Simulation summary

At the SCAN0 level, KGeVCl6 (C2) (up-up-down-down magnetic structure) shows a total magnetic moment per atom of 0.00 μ_B/atom.
According to WC, WMoCo6 (P-6m2) has a total magnetic moment per atom of 0.22 μ_B/atom.
At the PBEsol level, RhCo3 (P-6m2) shows a total magnetic moment per atom of 1.40 μ_B/atom.
According to TM, NiLi2Mn2O6 (R3) has a total magnetic moment per atom of 0.18 μ_B/atom.
At the PBEsol level, Ir4Fe (C2/m) (under 8 GPa) shows a total magnetic moment per atom of 0.00 μ_B/atom.
At the r2SCAN level, FeSnPb (Ima2) (with the lattice vectors of RuSnPb) shows a total magnetic moment per atom of 0.75 μ_B/atom.
According to PBEsol, Mn4HgO5 (I4/m) (ferromagnetic) has a total magnetic moment per atom of 1.91 μ_B/atom.
According to PBEsol+SOC, HfTiCoIn (P4mm) has a total magnetic moment per atom of 0.07 μ_B/atom.
According to r2SCAN, Rb2IrCl2Br4 (I4/mmm) (with the lattice vectors of Cs2IrCl2Br4) has a total magnetic moment per atom of 0.11 μ_B/atom.
At the HISS level, FeCo2Ir2ZnGa2 (P4mm) shows a total magnetic moment per atom of 0.87 μ_B/atom.
At the MS-PBEl level, Mn3Au11 (C2/m) shows a total magnetic moment per atom of 0.92 μ_B/atom.
According to HISS, YMn3Zn9 (C2/m) (remark: not the ground state) has a total magnetic moment per atom of 0.95 μ_B/atom.